Computed values

With r2SCAN+rVV10, we obtain for a free-standing (101) film of 5 cation layers cut from tetragonal (P42/nmc) Hf0.5Zr0.5O2 (indexed on a 3.6 × 3.6 × 5.2 Å cell, Hf and Zr in alternate planes, with 4 × (O replaced by NH) on each face per 45 Å² cell) (remark: not checked against measurements) an in-plane cation–anion polar displacement magnitude δ$_∥$ at the film center of 0.036 Å and an unsigned cation–anion polar displacement along the film normal at mid-thickness of 0.002 Å.
Calculations on Rh growth on Rh(211) by thermal ALD with alternating pulses of Rh(Cp)(COD) and NH$_3$ (doses: 10 Pa for 2 s then 100 Pa for 10 s, with 5 s purges, cod: 1,5-cyclooctadiene) with a mean-field microkinetic model on optB88-vdW//rev-vdW-DF2 (worse than guessing on published processes) (remark: this model missed its lab check; every site acts as a step edge in the model; the precursor already loosens a ligand as it lands; the model has no sink for the precursor's carbon, so any that stays limits growth; no sign that the precursor is stable) yield a high-temperature end of the ALD window for a scan from 50 to 400 °C of 400 °C.
With rev-vdW-DF2 on r2SCAN+rVV10 geometries, we obtain for the reaction P-O + H2O → P-OH + H-O of one molecule with one P-O bond in phosphosilicate glass with one P to eight Si (modelled as Si32P4O74) (at one 1.58 Å bond picked for a low transition state and for a low product, with the attacked P bonded to 4 O, and the leaving O to 1 P and 1 Si at an angle of 147° to the bond) (remark: not checked against measurements; the glass is a bond-switching model) an energy of the molecular precursor state relative to the gas-phase molecule plus the empty glass of -0.38 eV.
Calculations on a surface Al atom (bonded to 3 N, and to C of the adsorbate; 0.1 Å below the adsorbate-free surface's top heavy atom) beside the adsorbed product of the step SiMe3(NMe2) → SiMe3* + NMe2* on bare (10-10) face of AlN (coverage 1.08 per nm²) with r2SCAN+rVV10 (remark: the product may have lower forms) yield a min. Al-N bond distance of 1.76 Å, an Al-N bond length (max) of 1.86 Å and a surface–adsorbate Al–C bond length of 2.26 Å.
With DFT-HSE06, we obtain for $\mathrm{Zn_{Si}}$ in zinc blende SiGe (an ordered alloy, in its lowest form at each charge) (remark: not checked against measurements) a (-/2-) charge transition level above the VBM of 0.40 eV, a shift per unit pressure of the (-1/-2) defect level measured from the valence band edge, E$_T$ − E$_V$ of 0 meV/GPa and a linear pressure coefficient of E$_{CBM}$ − ε(-1/-2) of -18 meV/GPa.
Calculations on an In atom (bonded to 5 O; 3.98 Å from the defect) at interstitial H (charge -1; as H on metal; nearest metals In at 1.9 Å, In at 1.9 Å, Zn at 2.8 Å, Zn at 2.9 Å and In at 3.1 Å) in amorphous In-Zn-O with In:Zn = 5:1 with DFT-r2SCAN (remark: such values missed their lab check, which had only other elements; a learned potential made the glass; usually not the lowest form at this charge; includes a lasting rearrangement of the glass) yield a C_Q(¹¹⁵In) of 188 MHz and a quadrupolar asymmetry parameter η$_Q$ of 0.33.
With B3LYP-D4/C-PCM with no outer waters, we obtain for [Ni(C$_2$H$_4$O$_7$P$_2$)(H$_2$O)$_4$]2- in aqueous media (octahedral, triplet, ligand bound by 2 phosphoryl O, protonated at alcohol O; ligand, in any protonation state: 1-hydroxyethane-1,1-diphosphonate) a highest normal-mode frequency (harmonic) of 3823 cm⁻¹.
With PBE0-D3(BJ)/SMD//B3LYP-D4, we obtain for the aqueous cleavage of the In-P bond of In(OH)2(H2O)-PH2 (a cluster model of InP) by water (4 further explicit waters, in pure water, hydrolysis) (remark: this method missed its lab check; the change with temperature is unreliable; rough, as its top isn't a saddle; the metal has fewer neighbors than in many solids, so may react far more easily than its film; the metal may hold too few waters; ωB97M-V's barriers on metals are below measured ones) a log₁₀(k$_{TST}$/s⁻¹) per bond (pure H₂O, 80 °C) of -4.5 and a log₁₀(k$_{TST}$/s⁻¹) per bond (pure H₂O, 160 °C) of -3.0.
With harmonic transition-state theory on RPBE//rev-vdW-DF2, we obtain for CCHCO(ads) → CHC(ads) + CO(ads) on Ru(0001) a base-10 logarithm of the forward reaction rate constant in s⁻¹ at 200 °C of 5.0, a base-10 logarithm of the forward reaction rate constant in s⁻¹ at 300 °C of 6.6, a base-10 logarithm of the forward reaction rate constant in s⁻¹ at 400 °C of 7.7 and a log10 of the reverse reaction rate per site in s⁻¹ at unit coverages and 300 °C of -2.4.
With PBE0-D3(BJ)//ωB97X-D3(BJ), we obtain for the electron-induced heterolytic cleavage CF$_3$Br → CF$_3$⁺ + Br⁻ in the gas phase (remark: not checked against measurements) a 0 K thermochemical threshold energy of 8.73 eV.
With r2SCAN ΔSCF on r2SCAN+rVV10 geometries, we obtain for an N atom (bonded to 2 C and Sn, and to In of the surface) of intact adsorbed Sn(NMe2)4 on clean a-InGaZnO$_4$ slab (coverage 0.86 per nm²) (remark: not checked against measurements; one small patch, and a learned potential made the glass) a N 1s BE shift vs. N bonded to 2 C and Sn in Sn(NMe2)4(g) of 0.61 eV, an initial-state contribution to the N 1s core-level shift relative to N bonded to 2 C and Sn in gas-phase Sn(NMe2)4 of 1.96 eV and a final-state (screening) part of the N 1s shift (relative to N bonded to 2 C and Sn in gaseous Sn(NMe2)4) of -1.35 eV.
Calculations on wurtzite Al0.67Sc0.33N with Zn on 2.08% of the cation sites and Hf on 2.08% of the cation sites (stress-free, one quasi-random Al30Sc16HfZnN48 cell) with DFT-HSE06 (remark: this method missed its lab check) yield a calculated band gap E$_g$ (counting any defect levels) of 4.4 eV.
Calculations on a neutral Al atom on Ga's site in H-passivated GaN(0001) (H on three top atoms in four, 1.05 nm² cell) with r2SCAN+rVV10 yield a mean length of the Al atom's bonds to the host (in the top atomic layer (a covered site)) of 1.91 Å, a mean length of the Al atom's bonds to the host (in the top atomic layer (a threefold site)) of 1.83 Å, a ⟨d(Al–host)⟩ for Al in atomic layer 3 of 1.89 Å and a mean length of the Al atom's bonds to the host (in the fifth atomic layer) of 1.89 Å.
Calculations on an In atom (bonded to 6 O; 3.56 Å from the defect) at interstitial H (charge +1; as a hydroxyl; nearest metals Zn at 2.5 Å, In at 2.6 Å, In at 2.6 Å, Zn at 2.6 Å and Zn at 2.9 Å) in amorphous In-Zn-O with In:Zn = 1:1 with DFT-r2SCAN (remark: such values missed their lab check, which had only other elements; a learned potential made the glass; includes a lasting rearrangement of the glass; the sign means little, as η is near 1) yield a C_Q(¹¹⁵In) of -176 MHz and a quadrupolar asymmetry parameter η$_Q$ of 0.96.
Calculations on the dissociation of adsorbed SiHF$_3$ into adsorbed SiF$_3$ and adsorbed H on the Si-terminated (021) surface of C49-TiSi$_2$ (indexed with a < c < b) with harmonic transition-state theory on optB88-vdW//rev-vdW-DF2 (remark: the same calculation in rev-vdW-DF2 missed its lab check on barriers; the saddle is mainly another motion than the bond's breaking) yield a base-10 logarithm of the forward reaction rate constant in s⁻¹ at 200 °C of 9.0, a base-10 logarithm of the forward reaction rate constant in s⁻¹ at 300 °C of 9.4, a base-10 logarithm of the forward reaction rate constant in s⁻¹ at 400 °C of 9.7, a log10 of the reverse reaction rate per site in s⁻¹ at unit coverages and 300 °C of 3.9 and a common logarithm of the reaction probability per molecule striking the surface from the gas at 300 °C of -3.6.
With DD-r2SCAN, we obtain for Ag on Ga's site in beta-Ga2O3 [C2/m] (on the Ga site with 6 O neighbours at a mean 2.00 Å, net spin 1 μB at charge -1 and 0 μB at charge -2) (remark: such values missed their lab check) a vertical emission energy for radiative electron capture at charge state -1 of 0.09 eV and a vertical photoionisation energy for electron release from charge state -2 of 2.79 eV.